Computed values

Calculations on Zr-O bond scission in ZrF3-OSi(OH)3 (Zr silicate cluster model) by aqueous HF in the presence of H3O⁺ (3 further explicit waters, etchant at 1 mol/L, its parts already together, a path on which the metal first binds the new group) with PBE0-D3(BJ)/SMD//B3LYP-D4 (remark: this method missed its lab check; the change with temperature is unreliable; the metal has fewer neighbors than in many solids, so may react far more easily than its film; the metal may hold too few waters; ωB97M-V's barriers on metals are below measured ones; forms with a further bridge, which can be much lower, were left out) yield a common logarithm of the transition-state theory (TST) rate per bond per second with 1 molar pre-associated etchant at 80 °C of 7.3.

With rev-vdW-DF2, we obtain for an ordered monolayer of the phosphonic acid C4H11O3P (R-PO(OH)2 → RPO3H* + H*, R = butyl, H* on a surface anion) on adsorbate-free β-phase Ga2O3(010) (1.46 molecules per nm², 1 per cell) (remark: not checked against measurements; the uncoated surface has a lower, rebuilt form; protons moved, so the layer isn't quite the equation's product) a per-molecule reaction energy ΔE_r (from the uncoated surface and gaseous reactant, ΔE_r < 0 favorable) of -4.51 eV and a reaction energy per unit area relative to the uncoated surface and gas-phase molecules (negative = favorable) of -6.6 eV/nm².

With r2SCAN+rVV10, we obtain for O3 on p(2×2)-O/Pt(111), 0.25 ML O in fcc hollows (coverage 0.94 per nm², reacted: split into O2 (on Pt) and O (on Pt), 1 O-O bond opened) (remark: not checked against measurements; other products may be lower) a reactive adsorption energy E_ads vs. gas-phase adsorbate (more negative = stronger binding) of -2.54 eV.

Calculations on the reaction N-Ta(NtBu)(NEt2)2* + NH2 → N-Ta(NtBu)(NEt2)(NEtCHMe)* + NH3 (hydrogen abstraction by a radical; following N-H* + Ta(NtBu)(NEt2)3 → N-Ta(NtBu)(NEt2)2* + HNEt2; the grafted Ta is bonded to one N of the surface) on θ-TaN(0001), with a full layer of NH in the places of the next N (0.89 nm² cell) with r2SCAN+rVV10 (remark: not checked against measurements; its electronic state is in doubt; the path ends above the lowest product, and the step's own rise may be far lower) yield an overall energy barrier including desorption (largest rise from any state to a later one) of 0.20 eV.

Calculations on titanium at the yttrium position in cubic Y2O3 [No. 206] (charge +2, spin 1/2, on the Y site with 6 O at a mean 2.28 Å, about C1 symmetry, nucleus: O with 1 Ti at 1.96 Å and 3 Y at 2.39 to 2.53 Å, 2.94 Å from the atom with the most spin) with DD-PBE0 on HSE06 geometries yield a ¹⁷O A_iso of -4.72 MHz, an A_dip(¹⁷O) (A∥ = A_iso + 2A_dip) of -6.20 MHz, an oxygen-17 quadrupole coupling constant (QCC) of -0.95 MHz and an atomic spin population (Voronoi partitioning) of 0.035 electrons.

Calculations on Mg_i diffusion in Ta4N3 [No. 139] (vacancy-ordered rock-salt structure) with DFT (r2SCAN) yield a magnesium Bader net charge in the minimum-energy state of 1.50 e, a μ(Mg) in the lowest-energy state of 0 μB, a relaxation volume in the lowest-energy state of 15.4 Å3, a d_min(Mg-N) in the lowest-energy configuration of 2.23 Å and a d_min(Mg-Ta) in the lowest-energy configuration of 2.31 Å.

With hybrid DFT (HSE06), we obtain for F interstitial near the amorphous Al2O3/amorphous InGaZn4O7 interface (7.0 Å into the amorphous InGaZn4O7 from interface 1, bonded to 1 In + 1 Zn at charge +1, bonded to 1 In + 1 Zn at charge -1) (remark: one site in one model; involves a charge at which the stack's own anions bond to each other; this method missed its lab check) a thermodynamic charge-state transition energy (+1/-1) measured from the valence band top of amorphous InGaZn4O7 of 1.28 eV, a depth of the (+1/-1) defect level below the conduction band edge of amorphous InGaZn4O7 of 1.19 eV, a thermodynamic charge-state transition energy (+1/-1) measured from the valence band top of amorphous Al2O3 of 0.93 eV and a depth of the (+1/-1) defect level below the conduction band edge of amorphous Al2O3 of 4.50 eV.

Calculations on gaseous ZrMe(OMe) (name: methoxo(methyl)zirconium) with binary-encounter-Bethe (BEB) theory on Hartree-Fock orbitals with an ωB97M-V threshold (remark: not checked against measurements; a ground state's spin is unsure) yield a total electron impact ionisation cross-section at 8 eV of 0.751 Å², a total electron impact ionisation cross-section at 10 eV of 1.61 Å² and a total electron impact ionisation cross-section at 12 eV of 2.54 Å².

With PBEsol on HSE06 geometries, we obtain for Ca on Zr's site next to a vacancy of O in monoclinic ZrO2 [P21/c] (charge -1, spin 1/2, on the O site with 3 Zr at a mean 2.09 Å, about C1 symmetry, nucleus: Zr with 6 O at 2.04 to 2.26 Å, with the most spin) (remark: hardly checked against measurements for such a metal; the orbital term is left out, and may be large; the isotropic part lacks core polarization) a b(⁹¹Zr) (axial hf coupling, A∥ = a + 2b) of -15.6 MHz.

Calculations on a vacant titanium site in tetragonal SrTiO3 (net spin 0 μB at charge -2 and 1 μB at charge -3, in a metastable form at charge -2) with DD-r2SCAN (remark: one charge is never the lowest (negative U); one vibration describes it poorly; depends on the cell's size; may include a distortion of the host itself; from an extrapolated curve; such barriers missed their lab check, and real ones can be far lower) yield a height of the crossing point above the initial-state minimum in the configuration coordinate diagram, electron capture at q = -2 of 0.28 eV, a Marcus barrier for electron capture in charge state -2 of 0.19 eV, a classical activation energy for hole capture at charge -3, from the CC diagram of 0.38 eV and a Marcus barrier for hole capture in charge state -3 of 0.39 eV.

Calculations on niobium at the rhodium position in RhSi [No. 62] with optB86b-vdW on r2SCAN geometries (remark: not checked against measurements; may not be converged with the cell's size) yield a Nb impurity formation energy, referenced to bulk Nb and bulk Rh of 1.83 eV.

With HSE06 on r2SCAN geometries, we obtain for a Zn atom (bonded to 4 O; 3.42 Å from the defect) at an O vacancy (charge 0; the missing O was bonded to 2 Ga and 2 Zn; nearest metals Ga at 1.2 Å, Ga at 1.6 Å, Zn at 2.4 Å, Zn at 2.4 Å and Zn at 3.4 Å) in a-GaZnO (Ga:Zn = 1:1) (remark: such values missed their lab check; a learned potential made the glass) a ⁶⁷Zn C_Q of 21.3 MHz.

Calculations on an added O atom (bonded to 2 Hf at 1.93 to 1.97 Å with an angle of 111°; 4.1 Å into the monoclinic HfO2(010) from the electrode's outer plane) at interstitial O (4.1 Å into the monoclinic HfO2(010) from the electrode's outer plane) in a stack of HfO2 (monoclinic, (010) orientation) between TiN(001) electrode layers with DFT (r2SCAN) (remark: one small model of the interface; the stack has a lower, rebuilt form; includes a wider rearrangement of the stack; atoms move off their sites) yield a q_Bader(O) in the ground state of -1.23 e and an electron gain Δn at the core-hole site (bands within ~1 eV of E_F) of 0.00.

With PBEsol on r2SCAN geometries, we obtain for hafnium at the silicon position in RuSi [No. 221] (remark: not checked against measurements) a Hf impurity formation energy, referenced to bulk Hf and bulk Si of 0.13 eV.

Calculations on one impact of a neutral 5 eV F atom on freely suspended single-layer graphene (incident along the normal, aimed at a point 0.1 Å from the highest C atom, on a line that passes 0.10 Å from C at the top and 1.36 Å from C at the top, slab at 0 K) with r2SCAN molecular dynamics (remark: one trajectory, not a mean) yield a F projectile depth at deepest penetration (from the topmost host atom, positive downward) of -1.17 Å and a distance of closest approach between the projectile and any C atom of 1.10 Å.

Calculations on the loss of one H atom from adsorbed SiH4 to the Mo(321) surface, leaving SiH3* and H*, at a silicon precoverage of 5.4 atoms per nm² (1.11 nm² cell) with r2SCAN+rVV10//rev-vdW-DF2 (remark: not checked against measurements; an adsorbed state may be short-lived; it may split as it lands) yield a ΔE_r (each adsorbed species calculated separately) of -1.09 eV.